| Crystal | Space group | Method | V/N [Å3/atom] |
|---|---|---|---|
| MgAl2GeN4 | I-42m | SevenNet-0 (machine-learned potential) | 11.3 |
| Li12SbAs3 | Pm-3m | PBEsol+D3 | 14.3 |